Simulation summary

- orthorhombic KGaSnSe4 in I222, orthorhombic, on the r2SCAN+rVV10 structure: G0W0 from r2SCAN calculated VBM–CBM gap 3.27 eV; vs measured: KGaSnSe4 (γ, cubic, Pa-3): band gap 2.1 eV